DFT results

When NaO in P6_3/mmc is calculated with DFT-r2SCAN, the ρ_calc is 2.654 g/cc, the mean NN distance is 1.963 Å, the lattice parameter along the a axis is 3.680 Å, the lattice constant c is 8.321 Å and the average distance from the Na site to its 6 nearest neighbors is 2.378 Å. Measurements on NaO (hexagonal, P-62m) find a density of 2.6 g/cm³.
When Fe9Ge in C2/m (pressure: 10 GPa) is calculated with HISS, the theoretical E_gap is 0.00 eV.
When Ga3InSTe3 in P3m1 is calculated with PET-OMAD-S+D3(BJ) (machine-learned potential), the minimum optical phonon frequency ω_min at the Γ point (imaginary modes negative) is 23.42 cm^-1.
When Co4FeMn in P6/mmm (+2.4% [0001] uniaxial strain) is calculated with SevenNet-0 (machine-learned potential), the cell volume per atom is 11.2 Å3/atom.
We ran DFT-PBEsol on In2N4SnZn in Pm and found that its G_VRH is 57.35 GPa, its Young's modulus (Voigt–Reuss–Hill average) is 151.0 GPa, its ν_H is 0.317, its polycrystalline longitudinal sound velocity is 5.633 km/s, its transverse acoustic velocity v_T in polycrystalline form is 2.919 km/s and its Debye temperature Θ_D from the average sound velocity is 399.0 K.
When Hg2Mg2Te7Zn3 in R3m is calculated with DFT-HSE06, the ΔE_f is -0.62 eV/atom.
We ran HSE06+D3(BJ) on Mg3STe2 in Cm and found that its theoretical E_gap is 2.61 eV.
When Sc2CuZn3 in R-3m is calculated with DFT-PBEsol (remark: doubtful), the intrinsic resistivity at 300 K is 35.3 uOhm cm.